- Sn5SSe3Te (I4mm), at 0.5 GPa: DFT (r2SCAN) volume per atom 28.0 Å^3/atom